First-principles data

Q: What does DFT (PBEsol) give for Ge2MgPtSr (I-4m2, No. 119) (biaxially strained by +2.25% in the (001) plane)?
A: The lowest optical phonon at the zone centre (negative if imaginary) is 61.66 cm⁻¹.

Q: What does PBEsol+U give for HNTi (F-43m, No. 216)?
A: The volume is 8.4 Å³/atom.